Compound, Symmetry, Case, Method, Remark, Result
"amorphous Si3N4 with 4.3 NH2 and 4.3 NH per nm², carrying the product of N-H* + Ru(EtCp)(dmpd) → N-Ru(EtCp)* + Hdmpd", -, "reaction Ru(EtCp)* + H2 → RuH* + EtCpH, 1.16 nm² of surface per supercell", rev-vdW-DF2//r2SCAN+rVV10, not checked against measurements; its edge-sharing tetrahedra may be unusually reactive; one patch of a glass that a learned potential made; the precursor's own reaction is doubtful; the reference surface relaxed to a lower form; the slab has a lower form; the surface rearranged as it relaxed, "final-state energy with products adsorbed, relative to reactants at infinite separation 0.50 eV; reaction energy between isolated reactants and isolated products 3.01 eV; energy of desorption of the volatile product 2.51 eV"
HF-mediated Ge–O cleavage of Ge(OH)3-OSiH3 in water (cluster model for the oxide of SiGe), -, "3 extra explicit H2O, [etchant] = 1 M, associative pathway", LC-ωPBE-D3(BJ)/SMD//B3LYP-D4, "this method missed its lab check; in ωB97M-V/SMD it lies below a neighboring minimum, so is no barrier from that side", "TS2 free energy referenced to the free reactants (H-transfer step, T = 25 °C) 21.8 kJ/mol"
an extra Mo atom in amorphous SiO2 with one OH group to six Si, -, "charge +2, mean over cells' lowest sites", r2SCAN, this method missed its lab check; the glass is a bond-switching model, shortest interatomic distance from Mo 1.85 angstrom
amorphous phase of Si2N2O, -, one Kr atom, PBE0-D3(BJ) on r2SCAN+rVV10 geometries, not checked against measurements; a learned potential made the glass; in some cells counted from a lower form of the glass, "median diffusion barrier over 5 cells (highest point on the lowest-barrier path through the glass, relative to the lowest-energy site) 5.44 eV"
SiH2 + I⁻ channel of DEA to gaseous SiH2I, -, -, ωB97M-V//ωB97X-D3(BJ), not checked against measurements, 0 K thermochemical limit for the reaction -0.83 eV
InGaZnO4, P2/m, "P at the O position (PO), Ga and Zn ordered in rows, charge -1, Cs symmetry, atom: the defect's P, with 1 Zn and 3 In as neighbours", r2SCAN, the structure may be metastable in r2SCAN, Einstein wavenumber ν̃_E in the stiffest direction with the remaining atoms held fixed 494 cm⁻¹; single-atom vibrational frequency along the axis of intermediate stiffness with all other atoms frozen 350 cm⁻¹; Einstein-oscillator wavenumber ν̃_E for one atom vibrating along its axis of smallest force constant in an otherwise rigid lattice 334 cm⁻¹
first transition state in the aqueous oxidation of the Si-Si bond of SiH(SiH3)2-SiH3 (a cluster model of silicon) by HO2⁻, -, "3 further explicit waters, etchant at 1 mol/L, multistep oxidation; at this point: Si-O forms", B3LYP-D4/C-PCM, -, d(Si–Si) for the bond to the leaving group 2.343 angstrom; absolute value of the imaginary frequency 62 cm⁻¹
argutite (GeO2), -, Cr at the Ge position (CrGe), DD-RSH-CAM, this charge state isn't settled, "Cr–O nearest-neighbour bond length for charge +1 1.85 angstrom; off-center distance of the Cr dopant, charge state +1 0.06 angstrom; Cr–O nearest-neighbour bond length for charge 0 1.89 angstrom; off-center distance of the Cr dopant, charge state 0 0.00 angstrom; Cr–O nearest-neighbour bond length for charge -1 1.95 angstrom; off-center distance of the Cr dopant, charge state -1 0.00 angstrom"
ZrSi2, Cmcm, "(021)-oriented surface, outer planes as cut: Si/Si/Si/Zr at depths of 0.0/0.9/1.3/2.0 Å, axes: 3.7 × 14.8 × 3.7 Å", r2SCAN+rVV10//rev-vdW-DF2, not checked against measurements; the surface reconstructs far from this termination, surface energy per unit area (at mid-range chemical potentials) 1.92 J m-2
Si32C16O48H32 model of organosilicate glass (SiCOH) in which one bridge in four is CH2, -, "reaction Si-C + HCl → Si-Cl + H-C of one molecule with one Si-C bond, one representative site, d(Si–C) = 1.86 Å, attacked Si bound to 2 O + 2 C, leaving C to 2 H + 2 Si, ∠Si–C–X = 107°, 110°, 115°", transition-state theory on r2SCAN+rVV10, "not checked against measurements; the glass is a bond-switching model; rough, as the saddle's unstable mode wasn't resolved; no tunnelling or back reaction", "log10 of the frequency factor in s⁻¹ at 25 °C, zero-point term included 12.0; log₁₀ k (k in s⁻¹, from the reactant complex, 400 °C) -0.8; log10 of the rate in s⁻¹, normalized per bond, at the equilibrium gas loading for 1 bar and 400 °C -8.8; log10 of the frequency factor in s⁻¹ at 400 °C, zero-point term included 12.3; log₁₀ k (k in s⁻¹, from the reactant complex, 900 °C) 4.9; log10 of the rate in s⁻¹, normalized per bond, at the equilibrium gas loading for 1 bar and 900 °C -2.7"
antiparallel BL HfS2 in the AbC AcB → AbC BaC sliding transition, -, "layers pressed together at 8 GPa, registry given from bottom to top, anions as capital letters", rev-vdW-DF2, the same calculation in r2SCAN+rVV10 missed its lab check; sensitive to the choice of valence shells, domain wall width w_shear (FK model) 2.22 nm
Ga in place of one Co atom in the top plane of the ferromagnetic Co(0001) surface, -, -, RPBE on rescaled rev-vdW-DF2 geometries, the same calculation in rev-vdW-DF2 missed its lab check on pure metals, "substitution energy ΔE_sub (Ga source: GaH3 gas minus 3/2 H2, Co sink: bulk ferromagnetic Co) -2.23 eV; seg. energy (ref. like site at depth 4.0 Å, negative favors this site) -0.81 eV"
4H-SiC, P6_3mc, "Ti at the Si position adjacent to the C vacancy (TiSi–VC), 4H polytype, charge -1, spin 1/2, on the hexagonal site of C and the quasi-cubic site of Si, about Cs symmetry, nucleus: Si with 4 C at 1.85 to 1.89 Å, 3.12 Å from the atom with the most spin, mean of 2 alike", DD-PBE0 on HSE06 geometries, -, net spin within the atom's Voronoi cell 0.009 electrons
amorphous phase of Al2O3, -, "reaction Al-O + HF → Al-F + H-O of one molecule with one Al-O bond, FS of the reaction at a single 1.88 Å bond chosen for low ETS, 5 O around the attacked Al and 3 Al around the leaving O, its other bonds at 94° and 131° to this one", r2SCAN+rVV10, a learned potential made the glass; other bonds change too, interatomic distance from the attacked Al center to the leaving-group O 2.38 angstrom; distance between the attacked Al and the F of the molecule 1.94 angstrom; internuclear distance r from the transferred H to the F of the attacking molecule 2.60 angstrom; distance between the leaving-group oxygen and the transferring hydrogen 0.98 angstrom
gas-phase DEA pathway from Ge(SH)4 to the fragment anion SH⁻ and its neutral counterpart Ge(SH)3, -, -, B2GP-PLYP-D3(BJ)//ωB97X-D3(BJ), not checked against measurements, 0 K thermochemical limit for the reaction 0.89 eV
gas-phase reaction ZnMe(SiH3) → ZnMe + SiH3, -, -, ωB97M(2)//PBE0-D3(BJ), -, bond dissociation energy at 298 K (as an enthalpy) 293.3 kJ/mol
diamond cubic Si, Fd-3m, "interstitial Si, charge +2, Td symmetry", PBEsol at r2SCAN's lattice, -, "⟨d(Si–Si)⟩ over 4 Si neighbors of the defect Si (64-site cell, single k-point) 2.467 angstrom"
Ti at the Σ5 (210)[001] symmetric tilt grain boundary in fcc Rh, -, "substituting for Rh, 1.24 solute atoms per nm²", LAK + Landauer transport, the same calculation in r2SCAN missed its lab check on pure metals' clean boundaries; may not be converged, solute-induced increase in specific grain boundary resistance 0.059 fΩ m²; RA 0.361 fΩ m²; average probability of electron reflection 46.2 %; area-normalized Landauer conductance 1.278 ×10¹⁵ S/m²
HfN, Fm-3m, Li at an interstitial site (Li_i), optB86b-vdW on r2SCAN geometries, not checked against measurements, E_sol(Li) vs. bulk Li 4.54 eV
SiO2/Si(001), -, "O atom (bonded to 2 Si at 1.60 to 1.65 Å with an angle of 129°; 3.4 Å from the defect's centre; 1.4 Å into the amorphous SiO2 from the interface) at a Si dangling bond (backed by three Si, a model of the Pb1 centre) (charge -1; 0.4 Å into the Si from the interface) in a stack", PBEsol ΔSCF on HSE06 geometries, atoms' shifts narrowly missed their lab check; one small model of the interface, oxygen 1s binding energy minus its average over the interior of the amorphous SiO2 lacking the defect -1.44 eV; ΔE_init(O 1s) relative to the mean binding energy inside defect-free a-SiO2 -0.70 eV; final-state shift ΔEFS(O 1s) vs. the mean line inside a-SiO2 without the defect -0.74 eV
NiAl, Pm-3m, "free-standing 0.61 nm thick (110) film, 3 atomic layers, with 8.6 H atoms/nm² adsorbed in an ordered layer on the top face", PBEsol on rescaled r2SCAN geometries, this method missed its lab check on elements' work functions, average work function of the top and bottom surfaces 4.64 eV
the gas-phase protolysis SiH3N(CH3)2 + HCl → SiH2ClN(CH3)2 + H2, -, -, ωB97X-D3(BJ), -, r(Si–Cl) for the bond formed in the first product 2.07 angstrom; first-product Mayer bond order for the newly created Si–Cl bond 1.11; charge on Si in the first product from Hirshfeld population analysis 0.36 e; newly formed H–H bond length in the second product 0.76 angstrom; Mayer bond order of the new H-H bond in the second product 1.00
reaction Nb(SiH3)Cl4(g) → Nb(SiH3)Cl3(g) + Cl(g), -, -, B2GP-PLYP-D3(BJ)//ωB97X-D3(BJ), not checked against measurements, 0 K bond dissociation energy 3.44 eV
"vacancy-compensated Sr-doped Pca2₁ Hf0.5Zr0.5O2, Sr on 9.38% of cation sites and vacancies on 4.69% of O sites", -, "fully relaxed, one Zr15Hf14Sr3O61 special quasirandom structure (SQS), single-domain, x_1 along the long axis and x_3 along P, with P referenced to fluorite", HSE06, not checked against measurements, piezoelectric tensor component e33 -1.10 C m⁻²; piezoelectric tensor component e31 -0.99 C m⁻²; piezoelectric tensor component e32 -1.16 C m⁻²; piezoelectric tensor component e15 0.05 C m⁻²; piezoelectric tensor component e24 0.53 C m⁻²
GeO2/Ge(001), -, O atom (bonded to 2 Ge at 1.74 to 1.77 Å with an angle of 118°; 4.0 Å into the amorphous GeO2 from the interface) in a stack, r2SCAN ΔSCF on HSE06 geometries, atoms' shifts narrowly missed their lab check; one small model of the interface, O 1s XPS peak shift towards higher binding energy from the average position inside the amorphous GeO2 -0.14 eV
"amorphous mixed oxide of indium, gallium and zinc in the atomic proportions 2:1:1", -, "Zn atom (neighbours O at 1.95, 1.95 and 2.14 Å; nearest metal In at 2.77 Å; 1.69 Å from the defect) with the most spin in its sphere at an O vacancy (charge +1; the missing O was bonded to 1 In, 1 Ga and 1 Zn; nearest metals Zn at 1.7 Å, Ga at 2.0 Å, In at 2.2 Å, Ga at 2.8 Å and Zn at 3.5 Å)", r2SCAN, a learned potential made the glass; it may ionize in a larger cell; this form is never the stable one in HSE06, s contribution to the local spin moment in the PAW sphere 0.101 electrons; l = 1 projected spin population in the atom's PAW augmentation sphere 0.074 electrons; d-projected spin population within the atomic PAW sphere -0.008 electrons
gas-phase reaction SeH(iBu) → SeH2 + Me2C=CH2, -, -, PBE0-D3(BJ), -, absolute wavenumber of the transition state's imaginary normal mode 1612 cm⁻¹; internuclear distance of the partially broken C-H bond in the activated complex 1.277 angstrom; internuclear distance of the partially broken Se-C bond in the activated complex 2.784 angstrom; Se···H separation in the TS structure for the nascent bond 1.991 angstrom
"bare cubic TaN(100), distorted", -, "MoF6 adsorbed, 1.54 nm² supercell, gas pressure 10 Pa", transition-state theory on optB88-vdW//r2SCAN+rVV10, not checked against measurements; a structure isn't fully relaxed; its electronic state is in doubt; the ideal slab's distortion is peculiar to this cell, "lg θeq for molecular adsorption at 250 °C, with no reactions considered 0.0"
gas-phase dissociative electron attachment e⁻ + ZnMe(OPh) → ZnMe⁻ + OPh, -, -, PBE0-D3(BJ)//ωB97X-D3(BJ), not checked against measurements, 0 K thermochemical limit for the reaction 2.29 eV
antipolar Pbca phase of Hf0.5Zr0.5O2 with 6.25% Ce substitution on the cation sublattice, -, "epitaxially strained to the (111) plane of the polar phase at +3% biaxial strain, in its own lowest-energy orientation, single Hf15Zr15Ce2O64 SQS", r2SCAN+rVV10, -, effective coordination number of cerium 6.8; average first-shell bond length of Ce 2.294 angstrom; effective coordination number of hafnium 6.8; average first-shell bond length of Hf 2.157 angstrom; effective coordination number of zirconium 6.7; average first-shell bond length of Zr 2.170 angstrom
amorphous SiOₓ with x = 1.5 (modelled as Si44O66), -, "reaction Si-Si + HF → Si-F + H-Si of one molecule with one Si-Si bond, at one 2.37 Å bond picked for a low product, with the attacked Si bonded to 3 O and 1 Si, and the leaving Si to 2 O and 2 Si at angles of 99°, 109° and 117° to the bond, in the product", r2SCAN+rVV10, the glass is a bond-switching model, attacked-Si Bader charge 3.26 e; partial charge (Bader) on the leaving Si 2.48 e; partial charge (Bader) on the molecule's F -0.85 e; partial charge (Bader) on the transferred H -0.67 e
Mn at the Σ5 (210)[001] symmetric tilt grain boundary in fcc Cu, -, "substituting for Cu, 1.17 solute atoms per nm²", r2SCAN, -, "nearest-neighbor Mn-Cu distance (shortest) 2.65 angstrom; q_Bader(Mn solute) 0.77 e; GB expansion along the plane normal, referenced to the clean GB 0.05 angstrom; magnetic moment of the Mn solute 4.12 μB"